Calculated properties

## HfPdAl2 in P4/mmm, lattice parameters set to HfPdGa2 values
HISS results
remark: without LO-TO splitting
highest zone-center phonon: 334 cm⁻¹

## CsAgBr2 in P4/nmm
r²SCAN results
remark: without LO-TO splitting
highest zone-center phonon: 157 cm⁻¹

## MnRh2Al in Fm-3m
PBEsol results
remark: without LO-TO splitting
highest zone-center phonon: 308 cm⁻¹

## YPdZnGe2 in I-4m2
PBEsol results
remark: without LO-TO splitting
highest zone-center phonon: 280 cm⁻¹

## Sr2Ir2AlSi in P4mm, -4.5% biaxial strain in the (001) plane, other dimensions held
HSE06 results
remark: without LO-TO splitting
highest zone-center phonon: 406 cm⁻¹

## Ag2P2O7 in C2/m
MACE-MPA-0 (machine-learned potential) results
remark: without LO-TO splitting
highest zone-center phonon: 987 cm⁻¹

## ordered SrAgP0.5As0.5 in P-6m2
r²SCAN results
remark: without LO-TO splitting
highest zone-center phonon: 215 cm⁻¹

## LaCu2Si3 in P6/mmm
SG4 results
remark: without LO-TO splitting
highest zone-center phonon: 374 cm⁻¹

## BaSrScNbO6 in Cm, +1% biaxial strain in the (001) plane, other dimensions held
PBEsol results
remark: without LO-TO splitting
highest zone-center phonon: 779 cm⁻¹

## Ga5N3As2 in R3m, at 5 GPa
PBEsol results
remark: without LO-TO splitting
highest zone-center phonon: 650 cm⁻¹

## VMnGa in I4mm, +1.5% uniaxial strain parallel to [001]
PET-OMat-S (machine-learned potential) results
remark: without LO-TO splitting
highest zone-center phonon: 312 cm⁻¹

## NbMo5 in Cmmm
SevenNet-l3i5 (machine-learned potential) results
remark: without LO-TO splitting
highest zone-center phonon: 211 cm⁻¹